Simulation summary

Formula & Space group & System & Theory & Result & lab value \\
\hline
GeBi2Te4 & R-3m & In substituting for Bi, 1 in 8 & rVV10 & computed widest band gap in the vicinity of the Fermi level 0.367 eV; computed E$_{gap}$ (HOMO-LUMO) 0.367 eV & undoped GeBi2Te4 (trigonal, R-3m): band gap = 0.19 eV \\
V-Cr compound V$_{11}$Cr & Cmmm & - & r2SCAN+rVV10 & DOS near E$_{F}$ (about ±0.4 eV) 1.480 states/eV per atom & - \\